Calculated properties

At the harmonic transition-state theory on optB88-vdW//rev-vdW-DF2 level, the reaction Mo(CH2CHCH2)Cp(CO)2* → Mo(cyclo[CCHCHCHCH])(CH2CHCH2)(CO)2* + H* on Mo(110) precovered with 1.7 (Cp) per nm² (1.75 nm² cell) (remark: the same calculation in rev-vdW-DF2 missed its lab check on clean surfaces' barriers; may be too fast, as any rise to the separated fragments isn't counted) shows a log10 of the reactive sticking probability at 300 °C, assuming no blocking by the layer of 0.0.
According to RPBE on rescaled rev-vdW-DF2 geometries, atomic P on the Al-terminated γ-TiAl(110) surface (indices of the four-atom cell, 1.5 P atoms/nm², most stable site) (remark: the same calculation in rev-vdW-DF2 missed its lab check on pure metals) has a P chemisorption energy (gas ref. PH3 − 3/2 H2, exothermic negative) of -1.13 eV.
According to ωB97M-V//ωB97X-D3(BJ), the CoCl2 + C2H4⁺ product channel in the gas-phase dissociation of CoCl2(C2H4)⁺ (remark: not checked against measurements; a ground state's spin is unsure) has an E_diss at 0 K of 1.20 eV.
According to HSE06-D3(BJ)//r2SCAN+rVV10, the reaction H* + H* → H2(g) (recombinative desorption) at the two atoms of one dimer (Si-H and Si-H) on otherwise clean Si(001)-2×1, with one Ge atom just under the site (2.36 nm² cell) (remark: r2SCAN+rVV10 missed its lab check on barriers) has an activation energy of 2.44 eV and a barrier for the back reaction of the adsorbed products of 0.51 eV.
According to LAK + Boltzmann transport with a constant mean free path, alpha-Ta2C (r2SCAN structure) (remark: not checked against measurements) has a transverse ordinary magnetoresistance Δρ/ρ0 (three-axis mean, B × mean free path = 100 T·nm) of 1.6 %, a transverse ordinary magnetoresistance Δρ/ρ0 (three-axis mean, B × mean free path = 1000 T·nm) of 69 %, a longitudinal orbital MR (three-axis average, field × mean free path = 100 T nm) of 1.1 % and a longitudinal orbital MR (three-axis average, field × mean free path = 1000 T nm) of 38 %.
According to r2SCAN-D4//ωB97X-D3(BJ), the reactant complex of the gas-phase insertion SiH3CH3 + SiH2 → CH3SiH2SiH3 (singlet) (remark: not checked against measurements) has a H_rel (298 K, separated reactants as zero) of -77.3 kJ mol⁻¹.
According to TASK on r2SCAN geometries, Tl-doped Ge (Fd-3m, 3.4×10²⁰ cm⁻³, 0.781 at.% substitutional Tl) (periodic array of neutral dopants, at the undoped r2SCAN lattice, no spin-orbit coupling, conduction band edge taken at L) (remark: not checked against measurements) has a root-mean-square matrix element for hole scattering by dopants, multiplied by the cell volume, at wavevector transfer 0.48 Å⁻¹ and 0.28 eV from the band edge of 100 eV Å³.
At the HSE06 on r2SCAN+rVV10 geometries level, P21/c monoclinic ZrO2 with cation-site Ga (6.25%) and anion-site F (3.12%) (stress-free, one quasi-random Zr30Ga2O62F2 cell) (remark: not checked against measurements) shows a highest occupied level relative to that of the polar Pca2_1 phase, aligned at the anions of 0.01 eV and a conduction band edge relative to that of the polar Pca21 phase, with levels aligned at the anions of -0.33 eV.
According to DFT (r2SCAN), an O atom (bonded to 3 Ga; 2.62 Å from the defect) at interstitial H (charge +1; as a hydroxyl; nearest metals Ga at 2.3 Å, Ga at 2.4 Å, Zn at 2.4 Å, Ga at 2.7 Å and Ga at 2.8 Å) in a-GaZnO (Ga:Zn = 5:1) (remark: such values missed their lab check; a learned potential made the glass) has a ¹⁷O quadrupolar coupling constant C_Q of 4.30 MHz and an EFG asymmetry parameter η of 0.49.
According to ωB97M-V//ωB97X-D3(BJ), loss of Cl⁺ from gas-phase GeH3Cl⁺ leaving neutral GeH3 (remark: not checked against measurements) has an E_diss at 0 K of 6.12 eV.
At the ωB97M-V//ωB97X-D3(BJ) level, the gas-phase dissociative ionization e⁻ + Mo(NtBu)2(OH)2 → Mo(NtBu)2(OH)⁺ + OH + 2 e⁻ (remark: not checked against measurements) shows a thermodynamic energy threshold E_thr at 0 K of 11.39 eV.
According to LAK on r2SCAN geometries, a Zn atom (bonded to 4 O; 2.89 Å from the defect) at interstitial H (charge -1; as H on metal; nearest metals In at 1.9 Å, In at 2.0 Å, In at 2.7 Å, Zn at 2.9 Å and In at 3.2 Å) in amorphous phase of In-Ga-Zn-O with 3:1:1 cation stoichiometry (remark: such values missed their lab check; a learned potential made the glass; usually not the lowest form at this charge; includes a lasting rearrangement of the glass) has a nuclear quadrupole coupling constant C_Q of ⁶⁷Zn of 16.3 MHz.
According to DFT (r2SCAN), wurtzite-type GaN with scandium substituted on 41.7% of the cation sites ((0001) film at -1% biaxial strain, one quasi-random Ga28Sc20N48 cell, uniform polarization reversal through the layered hexagonal structure) (remark: the same calculation in r2SCAN+rVV10 missed its lab check; real films switch at far lower fields) has an ideal coercive field from the steepest point of the switching energy profile, forward of 25.5 MV/cm and an ideal coercive field from the steepest point of the switching energy profile, backward of 25.3 MV/cm.
At the LAK with a full core hole on r2SCAN geometries level, an O atom (neighbours In at 2.08 Å (which has 5 O), In at 2.08 Å (5 O), In at 2.13 Å (6 O)) in amorphous In-Ga oxide (In:Ga = 3:1) (defect-free, quenched sample 2, 1 eV broadening, energy scale calibrated to ZnO's measured peak) (remark: not checked against measurements; a learned potential made the glass) shows a cross section at the 1st of 3 maxima in the O K-edge NEXAFS spectrum of 1.05 Mb, a maximum cross-section σ_max of O K-edge absorption peak 2 of 3 of 0.58 Mb and a σ_peak (O K-edge XAS, peak 3 of 3) of 0.49 Mb.
At the HISS level, missing oxygen atom in a low-density amorphous InGaZnO4 network of 5.24 g/cm³ (168-atom sample no. 6) (remark: a learned potential made the glass; not checked against measurements; corrected for the glass's own relaxation) shows a long-range migration barrier from the lowest-energy site, charge state +2 of 2.08 eV.
According to transition-state theory on r2SCAN+rVV10, the reaction Ru(EtCp)(NC4H4) → C11H12NRu* + H* (by C-H scission; Ru(EtCp)(NC4H4) = (ethylcyclopentadienyl)(pyrrolyl)ruthenium) on clean ruthenium (0001) surface (1.01 nm² cell, gas at 10 Pa) (remark: this method missed its lab check on sticking probabilities; assumes that the H is carried off; crowded by its periodic images; the adsorbed molecule has a nearly broken bond; with estimated vibrations) has a lg(r_net / s⁻¹) per site, competing pathways excluded, T = 150 °C of 3.9, a lg(r_net / s⁻¹) per site, competing pathways excluded, T = 250 °C of 4.1, a lg(r_net / s⁻¹) per site, competing pathways excluded, T = 350 °C of 4.1 and a lg(r_net / s⁻¹) per site, competing pathways excluded, T = 450 °C of 4.1.
At the TASK level, a Si vacancy with added H near the interface of SiO2 on Si(001) (model 3) (3.4 Å into the Si from interface 1) (remark: one site in one model; one charge is only metastable; includes a wider rearrangement of the stack; the same calculation in HSE06 missed its lab check) shows a (-1/-2) charge transition level above the Si VBM of 1.47 eV.
At the CCSD(T)//ωB97X-D3(BJ) level, the gas-phase dissociative ionization e⁻ + AlMeEt → AlEt⁺ + CH3 + 2 e⁻ (remark: not checked against measurements) shows a thermodynamic energy threshold E_thr at 0 K of 9.43 eV.
At the a collision-limit estimate on PBE0-D3(BJ) level, the gas-phase reaction PtI2 → PtI + I (remark: not checked against measurements; spin-orbit coupling is treated only roughly) shows a log10 of the upper-bound first-order rate constant (s⁻¹) in the high-pressure limit at 200 °C of -10.2, a log10 of the upper-bound first-order rate constant (s⁻¹) in the high-pressure limit at 300 °C of -5.4 and a log10 of the upper-bound first-order rate constant (s⁻¹) in the high-pressure limit at 400 °C of -2.1.
At the DFT (r2SCAN) level, an In atom (bonded to 5 O; 3.25 Å from the defect) at an O vacancy holding one H (charge -1; as H on metal; the missing O was bonded to 3 In; nearest metals In at 1.7 Å, In at 1.9 Å, In at 2.4 Å, Ga at 3.4 Å and In at 3.4 Å) in a-InGaO (In:Ga = 1:1) (remark: not checked against measurements; a learned potential made the glass; metals trap two of the electrons, and in HSE06 such forms are almost never as stable as charge +1; without the cell's charged background, about 0.2 eV higher per unit of positive charge; with the core hole its sign may differ) shows an In 1s binding energy shift in the initial-state approximation, relative to the In mean in the pristine film of -0.22 eV and an initial-state contribution to the In 1s binding energy shift, referenced to the same atom with no defect present of 0.01 eV.
At the HSE06 on r2SCAN geometries level, the (111) coherent twin boundary in GaAs (gallium arsenide) (F-43m, no. 216) (a rotation twin, with 10×10²⁰ free electrons per cm³) (remark: not checked against measurements; the cell has little or no gap) shows a planar fault energy of 14.2 mJ/m².
At the RPBE on rescaled r2SCAN geometries level, chlorine trapped by the zirconium vacancy in ZrN (zirconium nitride) (Fm-3m, no. 225) (Cl next to 6 N and 4 Zr, including the vacancy's formation, Cl taken from Cl2 gas, removed Zr referred to the pure element) (remark: not checked against measurements) shows a solution energy without ZPE correction of 5.83 eV and a ΔE_sol (with r2SCAN ZPE correction) of 5.87 eV.
At the ωB97M-V/SMD//B3LYP-D4 level, the aqueous cleavage of the Si-Si bond of Si(SiH3)2(OH)-SiH3 (a cluster model of silicon) by F⁻ (6 further explicit waters, etchant at 1 mol/L, associative path) (remark: this method missed its lab check; rough, as its top isn't a saddle) shows a gas-phase electronic term ΔE‡_gas of the Gibbs energy of activation at 25 °C of -21.0 kJ mol⁻¹, an implicit solvation contribution to the free energy barrier at 25 °C of 29.0 kJ mol⁻¹, a zero-point component ΔE_ZPE of the Gibbs activation energy at 25 °C of -0.1 kJ mol⁻¹, a thermal enthalpy contribution to ΔG‡ at 25 °C of 1.7 kJ mol⁻¹ and an activation entropy term −TΔS‡ at 25 °C of 50.0 kJ mol⁻¹.
According to optB88-vdW//r2SCAN+rVV10, the reaction Mo(NtBu)2(NMe2)2 → Mo(NtBu)(NMe2)2* + NtBu* (Mo(NtBu)2(NMe2)2 = bis(tert-butylimido)bis(dimethylamido)molybdenum) at a full inhibitor layer of butylphosphonic acid (bound by BuPO3H2 → PC4H10O3* + ½ H2; 5.4 per nm²), less one molecule per cell, on clean tungsten (110) surface (1.48 nm² cell) (remark: not checked against measurements; a surface atom is drawn up, over an unknown barrier; the reference layer relaxed to a lower form; the top may be a constrained point on the way into the layer) has a ΔETS (vs. separated reactants) of 8.62 eV and an ETS(inhibited) − ETS(uninhibited), each at its best site of 13.12 eV.